Computed values

formula & functional & remark & ΔE$_{rxn}$ (species adsorbed separately) [eV] \\
\hline
the reaction NHNH* → 2 NH* on Ru(10-11) & rev-vdW-DF2 & not checked against measurements & -1.79 \\
MoF$_6$* + AlH$_2$* → MoF$_5$* + AlH$_2$F* on Mo(110) & optB88-vdW//rev-vdW-DF2 & this method puts whole depositions too far uphill; an adsorbed state has a lower form, perhaps behind a barrier & -2.59 \\